Calculated properties

tetragonal HfCuSi [#139] was studied in r2SCAN, where its elastic stiffness C11 equals 273 GPa, its elastic stiffness C12 equals 121 GPa, its elastic stiffness C13 equals 85.2 GPa, its elastic stiffness C33 equals 316 GPa, its elastic stiffness C44 equals 94.0 GPa and its elastic stiffness C66 equals 147 GPa.